Computed values

| Formula | Symmetry | System | Method | Remark | Formation energy [eV] |
|---|---|---|---|---|---|
| cubic HfTiAl4 | F-43m | neutral Ti-on-Hf antisite defect (Ti(Hf)), supercell size: 48 atoms, reference: pure elements | DFT-PBEsol | - | 0.38 |
| tetragonal Ba4RhO6 | I4/mmm | neutral O vacancy (V(O)) (next to 2 Rh), supercell size: 33 atoms, reference: pure elements | DFT-PBEsol | - | 2.69 |
| Ni3Sb | Pm-3n | neutral Ni vacancy, 32-atom cell, Sb-rich | DFT-PBEsol | - | 0.17 |
| Cu2Cr3AsS8 | R-3m | neutral S vacancy (next to 3 Cr and 1 Cu), 28-atom cell, from the pure elements | DFT-r2SCAN | - | 2.35 |
| Mg3RhPd2Ga3 | P-62m | neutral Mg vacancy, 27-atom cell, from the pure elements | PET-OMAD-S (machine-learned potential) | doubtful: it relaxed to a cell whose proportions differ from the given one's by over 8% | 1.81 |
| trigonal Ga3Al3N4As2 | P3m1 | neutral N vacancy (V(N)) (site 4 of 4), supercell size: 36 atoms, reference: pure elements | DFT-r2SCAN | - | 3.05 |
| trigonal Nb10Ge7 | P-31m | neutral H interstitial defect (H(i)), supercell size: 34 atoms, chemical potential limit: Nb-rich | PET-MAD-S 1.6 (machine-learned potential) | - | 0.09 |
| cubic Nb3Co | Pm-3n | neutral Co vacancy (V(Co)), supercell size: 32 atoms, chemical potential limit: Nb-rich | MS-B86bl | doubtful: it includes the strain energy of another functional's geometry | 3.37 |
| cubic ZrCu4Zn | F-43m | neutral Zr-on-Cu antisite defect (Zr(Cu)), supercell size: 24 atoms, reference: pure elements | optPBE-vdW | - | 1.79 |
| rhombohedral Ca2LuSbO6 | R-3 | neutral O vacancy (V(O)), supercell size: 40 atoms, reference: pure elements | DFT-HSE06 | doubtful: it includes the strain energy of another functional's geometry | 4.29 |
| trigonal K3TiNb2O9 | P-3m1 | neutral K vacancy (V(K)) (site 1 of 2), supercell size: 30 atoms, reference: pure elements | MS1 | doubtful: it includes the strain energy of another functional's geometry | 4.64 |
| rhombohedral Sc2PBi | R3m | neutral Sc vacancy (V(Sc)) (site 1 of 2), supercell size: 28 atoms, reference: pure elements | DFT-r2SCAN | - | 3.13 |
| Na4TiO4 | P-1 | neutral H interstitial, 36-atom cell, from the pure elements | DFT-HSE06 | doubtful: it includes the strain energy of another functional's geometry | 2.00 |
| tetragonal ScZnIn2 | P4/mmm | neutral B interstitial defect (B(i)), supercell size: 32 atoms, reference: pure elements | DFT-PBEsol | doubtful | 1.59 |
| orthorhombic WMo2VTe8 | Pmm2 | neutral vanadium-on-Te antisite defect (site 2 of 4), supercell size: 24 atoms, reference: pure elements | r²SCAN+rVV10 | - | 3.16 |
| YTe2 | P4/nmm | neutral Te-on-Y antisite, 24-atom cell, Y-rich | DFT-HSE06 | doubtful: it includes the strain energy of another functional's geometry | 7.57 |